Simulation summary

formula  space group  case  theory  work function Φ [eV]
C15 LaRh2  Fd-3m  (111) surface  r2SCAN meta-GGA  2.69
MoGe2  Pnma  (100) surface  r2SCAN meta-GGA  4.85
GeSbZr(101) slab  I4/mmm  -  r²SCAN+rVV10  4.59
NbPtAu  P4/nmm  (001) surface  r2SCAN meta-GGA  5.32
alpha-MgNa₂Pb(0001) slab  -  -  r2SCAN meta-GGA  2.14
Ac₃As₂Pd₂(101̄7) slab  R3̄m  -  r2SCAN meta-GGA  3.09
inverse perovskite La₃NSn(211) slab  -  -  r²SCAN+rVV10  2.51
SrLaIr  F-43m  (110) surface  DFT (PBE)  2.67
Li2MgPt  Fm-3m  (111) surface  DFT (PBE)  3.15
As₉Ga₈Zn(332) slab  I4̄m2  -  r2SCAN meta-GGA  5.43
Pb₂Pd(211) slab  I4/mcm  -  r²SCAN+rVV10  4.08
CuS₂Zn(114) slab  P4̄m2  -  r2SCAN meta-GGA  5.98